Simulation summary

Q: What does r2SCAN meta-GGA give for AlCu₂GaSe₂Te₂ (space group C2)?
A: The hole eff. mass (directional harmonic avg.) is 0.263 mₑ.

Task: estimate the DFT-LDA result for C3H12GaN (space group R3m) (at 4 GPa) (remark: doubtful).
Answer: effective mass of electrons 1.56 mₑ

Q: What does PET-OMat-S (machine-learned potential) give for CoPdSi4 (space group P4/mmm)?
A: The volume is 14.3 Å3/atom.

Q: What does HSE06+D3 give for C₄H₁₆B₅NO₁₁ (space group P1)?
A: The calculated energy band gap is 7.22 eV.